Calculated properties

Eu7F12ClBr (No. 174); PBE+U; cell volume per atom 17.1 Å3/atom
niobium digermanide (NbGe2) (No. 139), at p = 3 GPa; DFT (PBEsol); DOS within ~0.2 eV of EF 0.301 states/eV per atom; average band velocity magnitude at EF 7.012 10⁵ m/s